{"formula": "AsCu3S4", "sg": "P-43m", "case": "Ru-for-As substitution, on 1 of 4 sublattice sites", "xc": "SCAN+rVV10", "density of states within about 0.4 eV of the Fermi energy [states/eV per atom]": 0.390}
{"formula": "GeHfTi", "sg": "P4/nmm", "xc": "BLYP", "density of states within about 0.4 eV of the Fermi energy [states/eV per atom]": 0.793}
{"formula": "Hf4Nb2TiC7", "sg": "Imm2", "case": "Ge substituting for C (site 3 of 7), 1 in 14", "xc": "GGA-PBEsol", "density of states within about 0.4 eV of the Fermi energy [states/eV per atom]": 0.273}
{"formula": "AlMoPd6", "sg": "P4/mmm", "case": "neutral Mo vacancy, periodic cell with 32 atoms", "xc": "GGA-PBEsol", "density of states within about 0.4 eV of the Fermi energy [states/eV per atom]": 0.612, "net spin magnetic moment per cell [Bohr magnetons]": 0.000, "maximum local spin moment [Bohr magnetons]": 0.000}
{"formula": "HfTaC2", "sg": "R-3m", "xc": "LAK", "density of states within about 0.4 eV of the Fermi energy [states/eV per atom]": 0.247}
{"formula": "NiPt2Y3", "sg": "P4/mmm", "case": "Cu-for-Ni substitution, 25% Cu substitution", "xc": "HSE", "remark": "doubtful: the k-mesh, or the interpolation on it, may be too coarse", "density of states within about 0.4 eV of the Fermi energy [states/eV per atom]": 0.522}
{"formula": "GaIn8Mg6", "sg": "R-3", "case": "neutral In interstitial, periodic cell with 30 atoms", "xc": "r²SCAN", "density of states within about 0.4 eV of the Fermi energy [states/eV per atom]": 0.375}
{"formula": "AlGeY", "sg": "I4/mmm", "case": "Ga-for-Al substitution, on 1 of 10 sublattice sites", "xc": "r2SCAN+rVV10", "density of states within about 0.4 eV of the Fermi energy [states/eV per atom]": 0.394}